Computed values

1. K2AcLaTe4 (P2/m, no. 10): AM05 calculated E_g (direct) 1.755 eV
2. Ta4W (R-3m, no. 166): HSE03 lowest zone-center optical phonon frequency (negative if imaginary) 128.4 1/cm